Calculated properties

4H-SiC, carbon self-interstitial complexed with oxygen in an interstitial position, total magnetic moment 0 μB for q = +2 and 1 μB for q = +1; DD-r2SCAN (remark: such barriers missed their lab check, and real ones can be far lower); Marcus activation energy for electron capture by the defect in charge state +2: 1.92 eV; height of the crossing point above the initial-state minimum in the configuration coordinate diagram, hole capture at q = +1: 0.34 eV; Marcus hole-capture barrier, q = +1: 0.33 eV